Simulation summary

When cubic Na5Li3O4 in P-43m is calculated with PBEsol+D3(BJ), the highest Gamma-point phonon wavenumber of the calculated cell is 461.2 1/cm.

When CaGeF6 in Fm-3m is calculated with PBEsol (remark: doubtful), the directional harmonic mean hole mass ⟨1/m_h*⟩⁻¹ is 4.454 m_e.